FeGa3 [P42/mnm], Li substituting for Fe, 1 in 8 by r2SCAN (remark: doubtful) → substitutional energy 1.25 eV
Sc2In2S [R-3m], (11-20) surface, 8.7 Å film by LDA (remark: doubtful: it includes the strain energy of another functional's geometry) → surface energy per unit area 1.03 J m-2
BN [P-6m2] by r2SCAN+rVV10 → c44 7.20 GPa, Poisson's ratio νH in the Hill approximation 0.219 [measured: BN (cubic, F-43m): Poisson's ratio = 0.15]
TaW4 intermetallic [I4/m], (100) slab, 7.1 Å thick by PBEsol → surface energy per unit area 3.91 J m-2
Ba2ScO4 (barium scandium oxide) [I4/mmm], (100) slab, 8.3 Å thick by r2SCAN → mean density of states in a window of roughly ±0.2 eV centred on EF 1.078 states/eV per atom
FeAuZn [P4/nmm], (001) surface, 9.5 Å film by HSE12s → work function φ 4.38 eV
TaWMo6 intermetallic [P4/mmm], neutral Ta-on-Mo antisite (Ta_Mo) (site 3 of 3), supercell size: 32 atoms by r2SCAN → mean density of states in a window of roughly ±0.4 eV centred on EF 0.452 states/eV per atom
WRu4Al3 intermetallic [I4/mmm], (100) slab, 8.5 Å thick by PBEsol+DMFT → largest long-lived d-shell local moment in the paramagnetic state 0.117 μB, maximum instantaneous local moment of a d shell 1.479 μB, quasiparticle mass enhancement 1/Z 1.117
PdAuIn2 intermetallic [P4/mmm], (110) slab, 7.0 Å thick by r2SCAN+SOC (remark: doubtful: it includes the strain energy of another functional's geometry) → surface energy per unit area 0.61 J m-2
TiCo2Ga3 intermetallic [Cmcm] by r2SCAN → density 7.527 g/cc, mean nearest-neighbour (NN) spacing 2.416 angstrom, cell parameter a 8.302 angstrom, cell length b 7.800 angstrom, lattice constant c 5.109 angstrom, average bond length from Ti to its 15 closest atoms 2.895 angstrom
chalcopyrite ZnGeAs2 [I-42d], Pd substituting for Zn, 25% Pd by r2SCAN → cell parameter a 5.704 angstrom, lattice constant c 11.12 angstrom, average nearest-neighbor distance at the 4-coordinate dopant site 2.416 angstrom, lattice volume change on a per-atom basis 0.229 %
MgSnN2 (magnesium tin nitride), (100) film, ~9 Å slab cut parallel to {10-10} of the hexagonal parent structure, with Si occupying the outermost Sn sites by PBEsol → IP 4.93 eV
Ag2Cr2TiSe6 (silver chromium titanium selenide) [P-31m] by PBEsol → magnetization M 0.54 μB per atom
Zn2GeTe4 [I-42m] by r2SCAN → heat of formation -0.33 eV per atom
YTi2Rh2 intermetallic [I4/mmm], (100) slab, 8.4 Å thick by r2SCAN+SOC (remark: doubtful: it includes the strain energy of another functional's geometry) → surface energy per unit area 1.79 J m-2
Si2GeSn [Ama2], neutral vacancy on the Si sublattice (V_Si) (next to 1 Ge and 3 Si), pure-element reservoirs, 32-atom supercell by PET-OMat-S (machine-learned potential) (remark: doubtful: a label or description may not fit the structure that was computed) → defect formation energy -0.25 eV
(010) Cu2SiS2Se surface [Imm2], 16.5 Å thick by HSE06 → calculated bandgap 1.43 eV
Ti6Cr2C3N5 [P1], P substitutional on N (P_N) (site 4 of 5), 1 out of 10 by PBEsol → mean density of states in a window of roughly ±0.4 eV centred on EF 0.368 states/eV per atom, spin polarization near the Fermi level -0.94 %, net spin magnetic moment per cell 7.048 μB, largest local magnetic moment (spin contribution) 1.800 μB
GeS2 [Pc] by TASK → calculated widest band gap in the vicinity of the Fermi level 3.385 eV, calculated occupied-unoccupied gap 3.385 eV [measured: GeS2 (phase not stated): band gap = 3.4 eV]
Hf2RuRh intermetallic [Fm-3m] by AM05 → mean density of states in a window of roughly ±0.4 eV centred on EF 0.740 states/eV per atom
Cu3AsS4 [P-43m], Pd substitutional on As (Pd_As), 1 out of 4 by HSE12s → mean density of states in a window of roughly ±0.4 eV centred on EF 0.226 states/eV per atom
Mg2GeSi2O8 [C2/m], neutral vacancy on the Mg sublattice (V_Mg), supercell size: 26 atoms by PBEsol+SOC → net spin magnetic moment per cell 2 μB, largest local magnetic moment (spin contribution) 0.674 μB, largest orbital moment magnitude on any atom 0.008 μB
(110) NaCl-type GaTe surface, 10.2 Å thick by HSE12s → work function φ 4.67 eV
(110) Mn surface [Pm-3n], 8.5 Å thick by PBEsol (remark: doubtful) → work function φ 4.45 eV [measured: Mn (bcc): work function = 4.1 eV]